Calculated properties

ZrNbN₂ (space group P-6m2) by LDA → formation enthalpy -1.84 eV/atom
TaScBa₂O₆ (space group P4/mmm) by PBE (remark: doubtful: it includes the strain energy of another functional's geometry) → formation enthalpy -3.10 eV/atom